Relaxed structures from a DFT study of CHC(O)CCHO adsorbed on Ir(100)

They can include metastable forms and reference structures, such as a clean host or a free molecule. Learned potentials proposed many of the starting structures, and made any amorphous part.

A slab (C4H2Ir80O2), relaxed in rev-vdW-DF2 with the first 48 atoms held:
88
Lattice="10.9144 0 0 0 10.9144 0 0 0 25" pbc="T T F"
Ir 0 0 6
Ir 2.729 0 6
Ir 5.457 0 6
Ir 8.186 0 6
Ir 0 2.729 6
Ir 2.729 2.729 6
Ir 5.457 2.729 6
Ir 8.186 2.729 6
Ir 0 5.457 6
Ir 2.729 5.457 6
Ir 5.457 5.457 6
Ir 8.186 5.457 6
Ir 0 8.186 6
Ir 2.729 8.186 6
Ir 5.457 8.186 6
Ir 8.186 8.186 6
Ir 1.364 1.364 7.929
Ir 4.093 1.364 7.929
Ir 6.822 1.364 7.929
Ir 9.55 1.364 7.929
Ir 1.364 4.093 7.929
Ir 4.093 4.093 7.929
Ir 6.822 4.093 7.929
Ir 9.55 4.093 7.929
Ir 1.364 6.822 7.929
Ir 4.093 6.822 7.929
Ir 6.822 6.822 7.929
Ir 9.55 6.822 7.929
Ir 1.364 9.55 7.929
Ir 4.093 9.55 7.929
Ir 6.822 9.55 7.929
Ir 9.55 9.55 7.929
Ir 0 0 9.859
Ir 2.729 0 9.859
Ir 5.457 0 9.859
Ir 8.186 0 9.859
Ir 0 2.729 9.859
Ir 2.729 2.729 9.859
Ir 5.457 2.729 9.859
Ir 8.186 2.729 9.859
Ir 0 5.457 9.859
Ir 2.729 5.457 9.859
Ir 5.457 5.457 9.859
Ir 8.186 5.457 9.859
Ir 0 8.186 9.859
Ir 2.729 8.186 9.859
Ir 5.457 8.186 9.859
Ir 8.186 8.186 9.859
Ir 4.078 1.345 11.83
Ir 1.364 1.367 11.825
Ir 6.815 1.371 11.804
Ir 9.554 1.355 11.823
Ir 1.365 4.094 11.822
Ir 4.095 4.087 11.816
Ir 6.823 4.098 11.822
Ir 9.549 4.099 11.818
Ir 1.369 6.824 11.823
Ir 4.098 6.809 11.811
Ir 6.827 6.816 11.819
Ir 9.562 6.835 11.837
Ir 4.087 9.548 11.815
Ir 6.818 9.546 11.805
Ir 1.366 9.558 11.827
Ir 9.553 9.557 11.818
Ir 5.473 0 13.634
Ir 8.147 0.005 13.632
Ir 2.734 2.719 13.633
Ir 5.457 2.728 13.637
Ir 8.181 2.732 13.638
Ir 10.907 2.734 13.629
Ir 5.453 5.451 13.639
Ir 8.193 5.455 13.643
Ir 5.464 8.179 13.631
Ir 8.168 8.19 13.638
Ir 10.805 0.038 13.696
Ir 2.729 5.447 13.709
Ir 0.013 5.452 13.713
Ir 2.806 8.176 13.676
Ir 10.846 8.201 13.72
Ir 2.797 10.911 13.703
C 1.471 8.169 15.194
C 1.385 5.615 15.288
O 1.293 10.613 15.255
C 0.839 9.376 15.603
H 1.37 4.767 15.987
C 1.32 6.916 16.029
H 0.134 9.396 16.443
O 1.151 6.972 17.236

A slab (C4H2Ir80O2), relaxed in rev-vdW-DF2 with the first 48 atoms held:
88
Lattice="10.9144 0 0 0 10.9144 0 0 0 25" pbc="T T F"
Ir 0 0 6
Ir 2.729 0 6
Ir 5.457 0 6
Ir 8.186 0 6
Ir 0 2.729 6
Ir 2.729 2.729 6
Ir 5.457 2.729 6
Ir 8.186 2.729 6
Ir 0 5.457 6
Ir 2.729 5.457 6
Ir 5.457 5.457 6
Ir 8.186 5.457 6
Ir 0 8.186 6
Ir 2.729 8.186 6
Ir 5.457 8.186 6
Ir 8.186 8.186 6
Ir 1.364 1.364 7.929
Ir 4.093 1.364 7.929
Ir 6.822 1.364 7.929
Ir 9.55 1.364 7.929
Ir 1.364 4.093 7.929
Ir 4.093 4.093 7.929
Ir 6.822 4.093 7.929
Ir 9.55 4.093 7.929
Ir 1.364 6.822 7.929
Ir 4.093 6.822 7.929
Ir 6.822 6.822 7.929
Ir 9.55 6.822 7.929
Ir 1.364 9.55 7.929
Ir 4.093 9.55 7.929
Ir 6.822 9.55 7.929
Ir 9.55 9.55 7.929
Ir 0 0 9.859
Ir 2.729 0 9.859
Ir 5.457 0 9.859
Ir 8.186 0 9.859
Ir 0 2.729 9.859
Ir 2.729 2.729 9.859
Ir 5.457 2.729 9.859
Ir 8.186 2.729 9.859
Ir 0 5.457 9.859
Ir 2.729 5.457 9.859
Ir 5.457 5.457 9.859
Ir 8.186 5.457 9.859
Ir 0 8.186 9.859
Ir 2.729 8.186 9.859
Ir 5.457 8.186 9.859
Ir 8.186 8.186 9.859
Ir 1.363 1.354 11.821
Ir 4.091 1.369 11.823
Ir 6.819 1.376 11.82
Ir 9.548 1.364 11.823
Ir 1.37 4.079 11.815
Ir 4.099 4.089 11.823
Ir 6.832 4.098 11.836
Ir 9.549 4.095 11.816
Ir 1.358 6.825 11.824
Ir 4.09 6.817 11.814
Ir 6.821 6.815 11.814
Ir 9.547 6.835 11.825
Ir 1.343 9.524 11.844
Ir 4.079 9.553 11.81
Ir 6.809 9.555 11.796
Ir 9.55 9.553 11.819
Ir 2.724 2.723 13.642
Ir 5.462 2.728 13.644
Ir 2.731 5.453 13.634
Ir 5.456 5.461 13.642
Ir 2.747 8.183 13.643
Ir 5.444 8.19 13.629
Ir 8.123 8.224 13.617
Ir 2.726 10.913 13.64
Ir 5.456 10.913 13.636
Ir 8.175 10.905 13.628
Ir 10.913 10.909 13.639
Ir 8.192 2.729 13.712
Ir 10.908 2.722 13.706
Ir 0.034 5.44 13.65
Ir 8.177 5.503 13.713
Ir 0.018 8.182 13.725
C 9.555 2.895 15.283
C 9.665 5.468 15.26
O 10.196 7.789 15.673
H 9.54 2.04 15.973
C 9.487 4.183 16.044
C 9.738 6.67 16.056
H 9.396 6.627 17.105
O 9.3 4.191 17.253
